With GLLB-SC, we obtain for Ba1 Hf2 O6 Sr1 in P4/mmm, no. 123 (-1% biaxial strain in the (001) plane) (remark: doubtful) a hole mass (harmonic mean over directions) of 1.664 m_e.